| Crystal | Space group | Theory | Result |
|---|---|---|---|
| ZrGeSb | P4/nmm | r²SCAN+rVV10 | density 7.54 g/cm³; cohesive energy 4.96 eV/atom; states at Fermi level 0.31 per eV per atom |
| LuGeF7 | P21 | DFT (r2SCAN) | density 5.52 g/cm³; energy above competing phases 13 meV/atom; cohesive energy 4.99 eV/atom |
| Nb3LiP4 | R3m | DFT (r2SCAN) | density 5.17 g/cm³; energy above competing phases 131 meV/atom; cohesive energy 5.15 eV/atom; states at Fermi level 0.60 per eV per atom |
| Ga2NiLi | Fm-3m | DFT (r2SCAN) | density 6.84 g/cm³; cohesive energy 3.36 eV/atom; states at Fermi level 0.23 per eV per atom |